Computed values

P substituting for W at the coincidence interface of tetragonal WSi2(110) with N-terminated TiN(111), one solute atom per 0.71 nm², matched at 4:9 surface cells, rotated by 0.2°, TiN strained by 1.2% and 0.4% | r2SCAN meta-GGA (remark: not checked against measurements; an idealized interface, with no sites tried inside the TiN; may depend strongly on the coverage; the fracture surfaces are metastable) | free-surface segregation energy from a substitutional site in bulk WSi2 (negative if bound) (solute on the WSi2 fracture surface): -8.14 eV